First-principles data

Q: What does DFT-PBEsol give for Sn substituting for Ga in FeCo2Ga in Fm-3m (1 in 8)?
A: The DOS near E_F (about ±0.4 eV) is 0.545 states/eV per atom, the spin polarization near E_F is -23.17 %, the net μ_spin per cell is 40.77 μB and the highest spin magnetic moment among all atomic sites is 2.800 μB.